Task: estimate the r²SCAN+rVV10 result for Hf2AsTe2 [R-3m].
Answer: reflectance (450 nm) 35 %, reflectance (550 nm) 38 %, reflectance (633 nm) 35 % and reflectance (650 nm) 35 %

Q: What does r²SCAN+rVV10 give for Nb2SiTe4 [P2/m, #10]?
A: The absorption of a small sphere in water (400 to 700 nm) is 8.8 μm²/μm³ and the absorption of a small sphere in water (700 to 1350 nm) is 3.1 μm²/μm³.

Q: What does r²SCAN+U give for K3WF7 [Cm, #8]?
A: The distance to the next valence band of its spin is 0.00 eV and the distance to the valence top of the other spin is 2.72 eV.

Q: What does r²SCAN+rVV10 give for AgMnTe4 [C2/m, #12]?
A: The electrons per atom (filled shells, Te 5p) is 4.3 and the band centre from the Fermi level (filled shells, Te 5p) is -3.16 eV.

Task: estimate the DFT-r2SCAN result for Ba2Pd6SiB [R-3m, #166].
Answer: plasma frequency 2.76 eV, rms Fermi velocity 3.31 ×10⁵ m/s, resistivity times mean free path 24.2 ×10⁻¹⁶ Ω m², lowest plasma frequency 2.20 eV, highest plasma frequency 3.01 eV and resistivity times mean free path along best axis 20.2 ×10⁻¹⁶ Ω m²

Task: estimate the DFT-r2SCAN result for Ba8PdAg2Au [P2/m, #10].
Answer: electrons per atom (filled shells, Ba 5p) 6.0, band centre from the Fermi level (filled shells, Ba 5p) -14.66 eV, electrons per atom (filled shells, Pd 4d) 9.7, band centre from the Fermi level (filled shells, Pd 4d) -3.01 eV, electrons per atom (filled shells, Ag 4d) 9.9 and band centre from the Fermi level (filled shells, Ag 4d) -5.22 eV

Q: What does r²SCAN+U give for BiCu3Ni4O12 [Im-3, #204]?
A: The sizes of spin moments (with spin-orbit coupling, Ni) is 1.15 μB and the net spin moment (with spin-orbit coupling) is 4.00 μB per formula unit.

Q: What does DFT-r2SCAN give for DyPtGa [Pnma, #62]?
A: The width of hyperbolic range is 0.00 eV and the mean interband ε2 from 800 to 2500 nm is 40.

Task: estimate the DFT-r2SCAN result for RhIrGe4 [C2/c, #15].
Answer: bulk modulus 147 GPa

Q: What does DFT-r2SCAN give for Zr2Ni2Cu2GaAl [P-4m2]?
A: The nearest neighbours (Ni–Al) is 2.64 Å, the nearest neighbours (Zr–Ni) is 2.64 Å, the nearest neighbours (Zr–Cu) is 2.65 Å and the nearest neighbours (Cu–Ga) is 2.66 Å.

Task: estimate the r²SCAN+U result for LaTiO3 [R-3c, #167].
Answer: bulk modulus 178 GPa

Q: What does r²SCAN+rVV10 give for NaSn(C2O4)F·H2O [P-1, #2]?
A: The elastic constant (C45) is -1.8 GPa, the elastic constant (C46) is -3.3 GPa and the elastic constant (C56) is -7.3 GPa.